Formula	Space group	System	Functional	Result
monoclinic CuCdAlS3	Cm	+2% biaxial strain in the (001) plane	HSE06	largest Cd–ligand distance in the first coordination shell 2.598 Å; strain component in the direction normal to (001) -2.167 %
monoclinic Cd3HgZn2Te6	Cm	+1% biaxial strain in the (100) plane	HSE06	largest Cd–ligand distance in the first coordination shell 2.851 Å; strain component in the direction normal to (100) -1.219 %
monoclinic Ti10CdIn	C2/m	-1% uniaxial strain along [100]	r²SCAN	largest Cd–ligand distance in the first coordination shell 2.976 Å; avg. transverse strain ε_T 0.407 %
orthorhombic ordered RhCd0.5Hg1.5	Cmmm	-3% uniaxial strain along [010]	r²SCAN	largest Cd–ligand distance in the first coordination shell 2.975 Å; avg. transverse strain ε_T 1.195 %